Simulation summary

| Formula | Space group | System | Method | Remark | Formation energy [eV] |
|---|---|---|---|---|---|
| MgZn4O5 | Cm | neutral Zn vacancy (site 3 of 4), 30-atom cell, from the pure elements | MACE-MPA-0 (machine-learned potential) | - | 4.5 |
| hexagonal TaWS4 | #187 | neutral Ta_{W}, 24-atom simulation cell, with respect to the elemental phases | PBE+D3(BJ) | - | -0.7 |
| trigonal Hg3Zn3Se3Te2S | #157 | neutral Hg_{Zn}, 36-atom simulation cell, with respect to the elemental phases | RPBE | doubtful: it includes the strain energy of another functional's geometry | 0.9 |
| Al2PSb | R3m | neutral Al vacancy (next to 3 P and 1 Sb), 28-atom cell, from the pure elements | LAK | doubtful: it includes the strain energy of another functional's geometry | 3.5 |
| LuSi2TaO8 | I-4 | neutral O vacancy (site 1 of 2), 24-atom cell, from the pure elements | PBE | - | 5.3 |
| Nb2GaC MAX phase | #194 | neutral V_{Nb}, 32-atom simulation cell, with respect to the elemental phases | MACE-MPA-0 (machine-learned potential) | - | 3.7 |
| trigonal Ge2SiC | #156 | neutral C_{i}, 36-atom simulation cell, with respect to the elemental phases | PBE | - | 2.5 |
| Mg2SnSiN4 | I-4 | neutral N interstitial, 32-atom cell, from the pure elements | PW91 | doubtful: it includes the strain energy of another functional's geometry | 3.8 |
| MnFe | Pm-3m | neutral Fe-on-Mn antisite, 32-atom cell, Fe-rich | r2SCAN | doubtful | -0.1 |
| trigonal CdHgS2 | #156 | neutral V_{Hg} (site 2 of 3), 36-atom simulation cell, with respect to the elemental phases | WC | - | 2.9 |
| Ni2In3 | P-3m1 | neutral In vacancy (6-fold site), 30-atom cell, Ni-rich | PET-OMat-S (machine-learned potential) | - | 1.4 |
| TbLaCo4 | F-43m | neutral Co-on-Tb antisite, 24-atom cell, from the pure elements | PBEsol | - | 2.0 |
| trigonal Cu2InAlO4 | #164 | neutral Al_{In}, 32-atom simulation cell, with respect to the elemental phases | LDA | - | -4.6 |
| triclinic HfNbTi2O8 | #1 | neutral Nb_{Ti} (site 1 of 2), 36-atom simulation cell, with respect to the elemental phases | PBEsol | - | 1.6 |
| GeSiC2 | P63mc | neutral O interstitial, 32-atom cell, from the pure elements | PW91 | doubtful: it includes the strain energy of another functional's geometry | 1.1 |
| spinel ZnGa2O4 | - | neutral O_{i}, 28-atom simulation cell, with respect to the elemental phases | LDA | doubtful: it includes the strain energy of another functional's geometry | 1.3 |
| tetragonal MgZnO2 | #123 | neutral V_{O} (next to 2 Mg and 4 Zn), 32-atom simulation cell, with respect to the elemental phases | PBEsol | - | 4.8 |
| trigonal WVS2Se2 | #156 | neutral v_{W}, 24-atom simulation cell, with respect to the elemental phases | PET-OMat-S (machine-learned potential) | doubtful: it includes the strain energy of another functional's geometry | 4.9 |
| simple cubic Ge | - | neutral B_{i}, 32-atom simulation cell, with respect to the elemental phases | PET-MAD-S 1.6 (machine-learned potential) | - | 2.0 |
| orthorhombic Pb2ZrTiO6 | #38 | neutral V_{Pb}, 30-atom simulation cell, with respect to the elemental phases | PBE | doubtful: it includes the strain energy of another functional's geometry | 3.6 |
| NbReSi | P31m | neutral Si vacancy (9-fold site), 27-atom cell, from the pure elements | PBE | - | 2.1 |
| BSbO4 | I-4 | neutral B vacancy, 24-atom cell, from the pure elements | LDA | doubtful: it includes the strain energy of another functional's geometry | 11.3 |
| orthorhombic W2Ta3 | #69 | neutral O_{i}, in the tantalum-rich limit, using a cell of 35 atoms | r2SCAN+D3(BJ)-ATM | doubtful: it includes the strain energy of another functional's geometry | -3.7 |
| TiGeO4 | Cmmm | neutral O vacancy (next to 1 Ge and 2 Ti), 24-atom cell, from the pure elements | SevenNet-l3i5 (machine-learned potential) | - | 4.3 |